Within PET-OMat-S (machine-learned potential), a (10-10) slab of In₃Ca₄ (R-3, rhombohedral) (8.3 Å film) is found to have a surface energy γ of 0.58 J m⁻².
Within PBEsol, a (001) slab of PbCaO₃ (Pnma, orthorhombic) (11.3 Å film) is found to have a surface energy γ of 0.97 J m⁻².
Within HISS, the (110) surface of Sr2ZnPAs (Cmc21) (4.1 Å film) (remark: doubtful: it includes the strain energy of another functional's geometry) is found to have a surface energy γ of 0.68 J m⁻².
Within HSE06, the (10-10) surface of Ru5Co (R32) (8.0 Å film) (remark: doubtful: it includes the strain energy of another functional's geometry) is found to have a surface energy γ of 2.20 J m⁻².
The (110) surface of Sc5Pt4Ga (P4/mmm) (7.0 Å film) was studied in vdW-DF-C09 (remark: doubtful: it includes the strain energy of another functional's geometry), where its surface energy γ equals 1.66 J m⁻².
A (110) slab of MgCa₄ (P-42₁c, tetragonal) (5.0 Å film) was studied in HSE06 (remark: doubtful: it includes the strain energy of another functional's geometry), where its surface energy γ equals 0.44 J m⁻².
Within HSE06, a (010) slab of AgPtY (Cmcm, orthorhombic) (9.5 Å film) (remark: doubtful: it includes the strain energy of another functional's geometry) is found to have a surface energy γ of 1.53 J m⁻².
Within r2SCAN, the (100) surface of Rb2KTcO4 (I-4) (12.7 Å film) is found to have a surface energy γ of 0.25 J m⁻².
A (100) slab of ZnCd₂SeTe₂ (I-4m2, tetragonal) (11.0 Å film) was studied in PBEsol, where its surface energy γ equals 0.31 J m⁻².
Within HSE06, a (101) slab of ordered Ta₀.₂Nb₀.₈Mn (P4/mmm, tetragonal) (11.9 Å film) (remark: doubtful: it includes the strain energy of another functional's geometry) is found to have a surface energy γ of 3.65 J m⁻².
The (010) surface of Fe2HfSi2 (Pbcm) (10.4 Å film) was studied in PBEsol (remark: doubtful), where its surface energy γ equals 2.62 J m⁻².
Within SevenNet-l3i5 (machine-learned potential), a (001) slab of CsO₄Br (I4₁/amd, tetragonal) (7.4 Å film) is found to have a surface energy γ of 0.08 J m⁻².
The (100) surface of SrAg2Te2 (I4/mmm) (6.3 Å film) was studied in PET-OMAD-S (machine-learned potential), where its surface energy γ equals 0.70 J m⁻².
Within MACE-MPA-0 (machine-learned potential), a (11-20) slab of CuNiBa₂ (R3m, rhombohedral) (8.6 Å film) is found to have a surface energy γ of 0.40 J m⁻².
Within LDA, a (11-20) slab of Co₄Ir₃ (R-3m, rhombohedral) (3.9 Å film) (remark: doubtful: it includes the strain energy of another functional's geometry) is found to have a surface energy γ of 3.57 J m⁻².
Within r2SCAN, a (010) slab of SnSr₅Se₆ (C2/m, monoclinic) (6.5 Å film) is found to have a surface energy γ of 0.84 J m⁻².
Within r2SCAN+SOC, the (110) surface of Sc3RhAu2 (P4/mmm) (9.3 Å film) is found to have a surface energy γ of 1.27 J m⁻².
The (11-20) surface of In2Al3P3Sb2 (R3m) (6.2 Å film) was studied in HISS (remark: doubtful: it includes the strain energy of another functional's geometry), where its surface energy γ equals 0.68 J m⁻².
A (001) slab of InAg₃ (Pmmn, orthorhombic) (5.1 Å film) was studied in PBEsol, where its surface energy γ equals 0.80 J m⁻².
The (010) surface of TlCdSb (Pnma) (4.9 Å film) was studied in HSE06 (remark: doubtful: it includes the strain energy of another functional's geometry), where its surface energy γ equals 0.32 J m⁻².
Within HSE06, a (11-20) slab of Pt₂SrSi (P6₂22, hexagonal) (10.3 Å film) (remark: doubtful: it includes the strain energy of another functional's geometry) is found to have a surface energy γ of 1.34 J m⁻².
Within HSE06, a (110) slab of Zn₄TaZr₅ (P4/mmm, tetragonal) (9.4 Å film) (remark: doubtful: it includes the strain energy of another functional's geometry) is found to have a surface energy γ of 1.87 J m⁻².
A (11-20) slab of AgBaP (P6₃/mmc, hexagonal) (11.1 Å film) was studied in LDA (remark: doubtful: it includes the strain energy of another functional's geometry), where its surface energy γ equals 0.93 J m⁻².
Within r2SCAN+D3(BJ)-ATM, a (100) slab of UCs₂O₄ (I4/mmm, tetragonal) (6.6 Å film) is found to have a surface energy γ of 0.62 J m⁻².